First-principles data

formula & case & functional & remark & result \\
\hline
bare Cu(111) surface & reaction [C2H5O]* + MoCl5 → Cl* + [C2H5O]MoCl4* at a full inhibitor layer of ethanol (bound by EtOH → C2H5O* + ½ H2; 4.7 per nm²), supercell area 1.48 nm², p_gas = 10 Pa & transition-state theory on rev-vdW-DF2//r²SCAN+rVV10 & not checked against measurements; no saddle was found; the products lie above the transition state; with estimated vibrations & lg(rf / s⁻¹) per site, reverse reaction excluded, T = 400 °C 4.1 \\
clean Si(100)-p(2×2) with buckled dimers & reaction BCl3 → BCl2* + Cl*, supercell area 1.18 nm², p_gas = 10 Pa & transition-state theory on HSE06-D3(BJ)//r²SCAN+rVV10 & r2SCAN+rVV10 missed its lab check on sticking probabilities; no saddle was found & lg(rf / s⁻¹) per site, reverse reaction excluded, T = 250 °C 4.3 \\